First-principles data

clean α-Al₂O₃(0001), surface Al atom (bonded to 5 O; 1.4 Å below the adsorbate-free surface's top heavy atom) beside reacted Ta(NMe2)5 (split into C8H24N4Ta (on Al and O) and C2H6N (on Al)), surface concentration Γ = 0.73 nm⁻² / r2SCAN ΔSCF on r2SCAN+rVV10 geometries (remark: its lab check passed, but had no case like this; other products may be lower) / Al 2p3/2 BE shift from the substrate signal -0.08 eV / initial-state Al 2p3/2 chemical shift referenced to the substrate signal -0.14 eV / final-state (screening) contribution to the Al 2p3/2 binding energy shift from the substrate line 0.06 eV